Calculated properties

HISS predicts that a regular Si-Si bond with added H and OH near the interface of SiO2 on Si0.75Ge0.25(001) strained to Si (1.6 Å into the Si0.75Ge0.25 from interface 1) (remark: one site in one model; one charge is only metastable; a lower structure may be missing; its depth differs with its charge; the same calculation in HSE06 missed its lab check) has a trap energy E$_{T}$ − E$_{V}$ for the +2/0 transition, with respect to the Si$_{0.75}$Ge$_{0.25}$ valence band of -0.20 eV and a trap energy E$_{T}$ − E$_{V}$ for the +1/0 transition, with respect to the Si$_{0.75}$Ge$_{0.25}$ valence band of -0.46 eV.